Calculated properties

Calculations on the gas-phase dissociation ZrOCl2 → ZrOCl + Cl with CCSD(T)//ωB97X-D3(BJ) (remark: not checked against measurements) yield a dissociation energy at 0 K of 5.07 eV.

With CCSD(T)//ωB97X-D3(BJ), we obtain for the dissociation of SiF2ClBr into SiFClBr and F in the gas phase (remark: not checked against measurements) a dissociation energy at 0 K of 6.76 eV.

Calculations on the dissociation of gaseous Au(PF3) into Au and PF3 with PBE0-D3(BJ)//ωB97X-D3(BJ) (remark: not checked against measurements) yield a dissociation energy at 0 K of 0.81 eV.

Calculations on the dissociation of gaseous Ru(PH3) into Ru and PH3 with CCSD(T)//ωB97X-D3(BJ) (remark: not checked against measurements; a species has a lower, rearranged form; an atom's spin-orbit lowering may be too small) yield a dissociation energy at 0 K of 1.15 eV.

With r²SCAN-D4//ωB97X-D3(BJ), we obtain for the gas-phase dissociation Co(allyl)(CO)2 → Co(CO)2 + allyl (remark: not checked against measurements) a dissociation energy at 0 K of 2.79 eV.

With B2GP-PLYP-D3(BJ)//ωB97X-D3(BJ), we obtain for the gas-phase dissociation ScCl2(OEt) → ScCl2 + OEt (remark: not checked against measurements; a structure keeps a stray imaginary mode) a dissociation energy at 0 K of 5.31 eV.

With B2GP-PLYP-D3(BJ)//ωB97X-D3(BJ), we obtain for the gas-phase dissociation YHEt2 → YHEt + C2H5 (remark: not checked against measurements) a dissociation energy at 0 K of 2.78 eV.

With r²SCAN-D4//ωB97X-D3(BJ), we obtain for the gas-phase dissociation MgCp → Mg + Cp (remark: not checked against measurements) a dissociation energy at 0 K of 2.13 eV.

With PBE0-D3(BJ)//ωB97X-D3(BJ), we obtain for cleavage of the Mo(C4H6)(CO)–CO bond in gas-phase Mo(C4H6)(CO)2 (ligand: butadiene) (remark: not checked against measurements) a dissociation energy at 0 K of 2.06 eV.

Calculations on the dissociation of VH2 into VH and H in the gas phase with B2GP-PLYP-D3(BJ)//ωB97X-D3(BJ) (remark: not checked against measurements) yield a dissociation energy at 0 K of 2.43 eV.

With B2GP-PLYP-D3(BJ)//ωB97X-D3(BJ), we obtain for the dissociation of SnBrI2 into SnI2 and Br in the gas phase (remark: not checked against measurements) a dissociation energy at 0 K of 1.55 eV.

Calculations on the gas-phase dissociation RhCp(C2H4) → RhCp + C2H4 with ωB97M-V//ωB97X-D3(BJ) (remark: not checked against measurements) yield a dissociation energy at 0 K of 1.66 eV.

With B2GP-PLYP-D3(BJ)//ωB97X-D3(BJ), we obtain for the gas-phase dissociation VCl3(NCO) → VCl3 + NCO (remark: not checked against measurements) a dissociation energy at 0 K of 3.62 eV.

With r²SCAN-D4//ωB97X-D3(BJ), we obtain for the gas-phase dissociation SnCl2(SMe2) → SnCl2 + Me2S (remark: not checked against measurements) a dissociation energy at 0 K of 0.91 eV.

With PBE0-D3(BJ)//ωB97X-D3(BJ), we obtain for the gas-phase dissociation GaCl2(dmae) → GaCl2 + dmae (dmae: 2-dimethylaminoethoxo) (remark: not checked against measurements) a dissociation energy at 0 K of 4.50 eV.

Calculations on the gas-phase diatomic TaI dissociating to Ta + I with B2GP-PLYP-D3(BJ)//ωB97X-D3(BJ) (remark: not checked against measurements; includes a large, rough spin-orbit shift; a ground state's spin is unsure; an atom's spin-orbit lowering may be too small) yield a dissociation energy at 0 K of 2.49 eV.

Calculations on the gas-phase dissociation As2H4 → AsH2 + AsH2 (parent molecule: diarsane) with ωB97M-V//ωB97X-D3(BJ) (remark: not checked against measurements) yield a dissociation energy at 0 K of 1.97 eV.

With B2GP-PLYP-D3(BJ)//ωB97X-D3(BJ), we obtain for the gas-phase dissociation IrCp(CO)(NMe3) → Ir(CO)(NMe3) + Cp (remark: not checked against measurements) a dissociation energy at 0 K of 3.19 eV.

With CCSD(T)//ωB97X-D3(BJ), we obtain for the dissociation of ReO2Cl into ReO2 and Cl in the gas phase (remark: not checked against measurements; some of this molecule's thresholds have a large triples correction) a dissociation energy at 0 K of 4.77 eV.

Calculations on the gas-phase dissociation Nb(NtBu)Cl3 → NbCl3 + NtBu with ωB97M-V//ωB97X-D3(BJ) (remark: not checked against measurements) yield a dissociation energy at 0 K of 5.45 eV.

Calculations on the gas-phase dissociation SnH2(OMe)2 → SnH(OMe)2 + H with PBE0-D3(BJ)//ωB97X-D3(BJ) (remark: not checked against measurements) yield a dissociation energy at 0 K of 2.92 eV.

Calculations on the gas-phase dissociation MeOCH2CH2OMe → CH3OCH2CH2O + CH3 (parent molecule: 1,2-dimethoxyethane) with B2GP-PLYP-D3(BJ)//ωB97X-D3(BJ) (remark: not checked against measurements) yield a dissociation energy at 0 K of 3.42 eV.

With ωB97M-V//ωB97X-D3(BJ), we obtain for the gas-phase dissociation ZrCl4(NMe3) → ZrCl3(NMe3) + Cl (remark: not checked against measurements) a dissociation energy at 0 K of 4.65 eV.

Calculations on the gas-phase dissociation Hacac → acac + H (parent molecule: acetylacetone (enol), acac: the neutral radical of the acetylacetonato ligand) with CCSD(T)//ωB97X-D3(BJ) (remark: not checked against measurements) yield a dissociation energy at 0 K of 4.05 eV.

With CCSD(T)//ωB97X-D3(BJ), we obtain for cleavage of the SiH2–SH bond in gas-phase SiH2(SH) (remark: not checked against measurements) a dissociation energy at 0 K of 2.80 eV.

Calculations on the gas-phase dissociation VCl3(SMe) → VCl2(SMe) + Cl with PBE0-D3(BJ)//ωB97X-D3(BJ) (remark: not checked against measurements) yield a dissociation energy at 0 K of 3.30 eV.

With r²SCAN-D4//ωB97X-D3(BJ), we obtain for the gas-phase dissociation HfCpCl → HfCl + Cp (remark: not checked against measurements; a ground state's spin is unsure) a dissociation energy at 0 K of 4.72 eV.

With ωB97M-V//ωB97X-D3(BJ), we obtain for the gas-phase dissociation InCl2(NHtBu) → InCl(NHtBu) + Cl (remark: not checked against measurements) a dissociation energy at 0 K of 3.90 eV.

With PBE0-D3(BJ)//ωB97X-D3(BJ), we obtain for the gas-phase dissociation NiCl2(NHMe2) → NiCl2 + HNMe2 (remark: not checked against measurements) a dissociation energy at 0 K of 1.42 eV.

Calculations on the dissociation of TiHF2 into TiF2 and H in the gas phase with B2GP-PLYP-D3(BJ)//ωB97X-D3(BJ) (remark: not checked against measurements) yield a dissociation energy at 0 K of 2.68 eV.

Calculations on the dissociation of ClNO2 into NO2 and Cl in the gas phase with ωB97M-V//ωB97X-D3(BJ) (remark: not checked against measurements) yield a dissociation energy at 0 K of 1.46 eV.

Calculations on cleavage of the RuH2(PF3)–PF3 bond in gas-phase RuH2(PF3)2 with r²SCAN-D4//ωB97X-D3(BJ) (remark: not checked against measurements) yield a dissociation energy at 0 K of 1.77 eV.